InSScSe3Zn (space group P1, no. 1); DFT (r2SCAN) (remark: doubtful); hole mass (harmonic mean over directions) 0.928 m_e
AgS2Sc (space group P3m1, no. 156); DFT (r2SCAN); electron effective mass 0.92 electron masses
Ge2Si2TiW (space group F222, no. 22); DFT (r2SCAN); lattice constant a 4.740 Å; lattice constant b 8.555 Å; lattice constant c 8.634 Å; density 8.216 g/cm³; mean distance to the nearest neighbour 2.539 Å; mean distance from W to its 10 nearest neighbours 2.718 Å
Ga2NbTa2 (space group P4/mbm, no. 127), with the lattice vectors of Ta2NbSi2; DFT-PBEsol; calculated band gap 0.00 eV
2H-YCuO2 (space group P63/mmc), +1.6% biaxial strain in the (10-10) plane; DFT (r2SCAN); energy relative to the unstrained cell 5.984 meV/atom; mean in-plane stress, positive in tension 4.024 GPa
AlLaLiZn2 (space group Imm2, no. 44), with the lattice vectors of LaPdZn2Al; HSE12s; calculated band gap 0.00 eV
K2SnTaO6 (space group Fm-3m); DFT-PBEsol; density of states within about 0.2 eV of the Fermi level 0.506 states/eV per atom; shear modulus (Hill average) 91.37 GPa; Young's modulus (Hill average) 230.5 GPa; elastic constant C11 333.2 GPa; elastic constant C12 75.12 GPa; elastic constant C44 72.31 GPa
Hg2SeS (space group C2/m); PET-OMat-S (machine-learned potential) (remark: without LO-TO splitting); highest zone-center phonon 317 cm⁻¹
CMgN2 (space group R-3m, no. 166), ε_biax = +2% in the (0001) plane, all other strains zero; MVS; calculated band gap 4.71 eV
AuPSr2 (space group R3m, no. 160); rSCAN (remark: doubtful: it includes the strain energy of another functional's geometry); formation energy -1.00 eV per atom
CGeZr2 (space group R3m, no. 160); HISS; calculated band gap 0.00 eV
Hf3Rh2Ti (space group P4mm, no. 99); DFT (r2SCAN); lowest optical phonon at the zone centre (negative if imaginary) 63.29 cm⁻¹
Ag2F6Sn (space group P-31m, no. 162); DFT (r2SCAN); calculated band gap 1.69 eV
AgSe2Y (space group P2/m, no. 10); DFT-PBEsol (remark: without LO-TO splitting); highest zone-center phonon 206 cm⁻¹
AsClTe (space group P63mc, no. 186); rVV10; calculated smallest direct gap 0.851 eV
rutile-type ZrO2 (space group P42/mnm), at 2 GPa; DFT-PBEsol; lowest optical phonon at the zone centre (negative if imaginary) 100.5 cm⁻¹; mean lattice thermal conductivity at 300 K 17.69 W/(m K); lattice thermal conductivity across the c axis at 300 K 15.77 W/(m K); lattice thermal conductivity along the c axis at 300 K 21.53 W/(m K); mean lattice thermal conductivity at 300 K with a single isotope of each element 17.93 W/(m K); vs experimental value: ZrO2 (fluorite, Fm-3m) at ambient pressure: thermal conductivity 2.1 W/(m K); ZrO2 (phase not stated) at ambient pressure: thermal conductivity 0.0195 W/(cm K) (ceramic, 298 K), thermal conductivity 2 W/(m K) (typical value)
AlGaN2Ti4 (space group P-6m2, no. 187); PET-MAD-S 1.6 (machine-learned potential); shear modulus (Hill average) 118.2 GPa; Young's modulus (Hill average) 276.8 GPa; elastic constant C11 273.1 GPa; elastic constant C12 46.40 GPa; elastic constant C13 82.15 GPa; elastic constant C33 298.0 GPa
Ba2MnO6Zr (space group Fm-3m, no. 225); DFT (r2SCAN) (remark: not the ground state; without LO-TO splitting); highest zone-center phonon 749 cm⁻¹
CaS2Sr (space group R-3m, no. 166); PET-MAD-S 1.6 (machine-learned potential); volume 25.4 Å³ per atom
N3W2Zr (space group R32, no. 155), with the lattice vectors of TiW2N3; HSE03+SOC; calculated band gap 0.00 eV
Rb2ZnO2 (space group I4/mmm); mBJ; electron effective mass 0.75 electron masses
CoNiRuW (space group Pmmm, no. 47), +3% equibiaxial strain in (001); hybrid DFT (HSE06); volume 13.0 Å³ per atom
NaAlSe2 (space group R-3m); DFT-PBEsol; elastic Debye temperature 340.2 K
Hg2Mg4SSe4Te (space group Cm, no. 8); DFT-PBEsol; shear modulus (Hill average) 13.83 GPa; Young's modulus (Hill average) 37.70 GPa; Poisson's ratio (Hill average) 0.363; longitudinal speed of sound in a polycrystal 3.618 km/s; transverse speed of sound in a polycrystal 1.676 km/s